Computed values

With DFT-HSE06, we obtain for monoclinic Sr3MoO6 in C2/m (under uniaxial strain of -1.5% in the [010] direction) a theoretical minimum vertical band gap of 3.889 eV, a total energy per atom referenced to zero strain of 1.413 meV/atom and a longitudinal stress in uniaxial tension (+) or compression (−) of -1.936 GPa.